Computed values

Q: What does GGA-PBEsol give for Hg_Ga in Ga2AlN3 (Imm2) (1 in 10) (remark: doubtful: the moment doesn't fit the electron count, so bands are partly filled on this k-mesh)?
A: The net spin magnetic moment per cell is 0.535 μ_B and the maximum site-projected spin moment is 0.075 μ_B.